CaCu5-type YCu5 (P6/mmm)
functional: DFT (PBE)
magnetic moment: 0.0 Bohr magnetons per atom

Mg2PtO4 (Imma)
functional: r²SCAN+rVV10
formation energy from the elements: -2.0 eV atom⁻¹

Rb2PbF6 (Fm-3m)
functional: r²SCAN+rVV10
magnetic moment: 0.0 Bohr magnetons per atom

Zr3Cr4Ge4 (I4/mmm)
functional: DFT (PBEsol)
magnetic moment: 0.0 Bohr magnetons per atom

Ta4CoSi (I422)
functional: DFT (r2SCAN)
formation energy from the elements: -0.4 eV atom⁻¹

SrThF6 (Cmmm)
functional: DFT (r2SCAN)
mass per unit volume: 6.60 g cm⁻³
energy above the lowest-energy combination of other phases: -27 meV per atom
atomization energy per atom: 6.03 eV atom⁻¹

PbFe2O4 (I-4)
functional: r²SCAN+U
magnetic moment: 0.0 Bohr magnetons per atom

zuktamrurite (FeP2)
functional: DFT (r2SCAN)
volume: 13 Å³ per atom

inverse spinel MgGa2O4 (Imma)
functional: DFT (r2SCAN)
theoretical smallest direct gap: 3.45 eV

NaCa2Ru3O9 (P-3c1)
functional: DFT (r2SCAN)
remark: the magnetic order is undecided
maximum magnetic moment on an individual atom: 1.30 μ_B
magnetic polarization J: 0.48 T
magnitude of the spin polarisation of the Fermi-level density of states: 100 %

YAlGe (Cmcm)
functional: the RPA on formation and cohesion (on PBEsol's orbitals)
formation energy from exact exchange plus RPA correlation (EXX+RPA): -0.74 eV atom⁻¹
cohesive energy in the random-phase approximation: 4.37 eV atom⁻¹

LaMnGe2 (Cmcm), transition: Néel
functional: PBE linear response
Weiss temperature from linear-response exchange parameters: 434 K

Hf3Se2S4 (P3m1)
functional: r²SCAN+rVV10
mass per unit volume: 6.51 g cm⁻³
energy above the lowest-energy combination of other phases: 3 meV per atom
atomization energy per atom: 5.91 eV atom⁻¹

Na2PdSe2 (P21/c)
functional: r²SCAN+rVV10
theoretical electronic band gap: 0.1 eV

AgNbCl6 (R-3), start: r²SCAN
functional: G0W0 from r²SCAN
smallest direct energy gap from single-shot GW with r²SCAN orbitals and eigenvalues: 2.62 eV
G₀W₀/r²SCAN gap difference Eg(direct) − Eg(fundamental): 0.00 eV

TaPt2 (Cmcm)
functional: DFT (r2SCAN)
magnetic moment: 0.0 Bohr magnetons per atom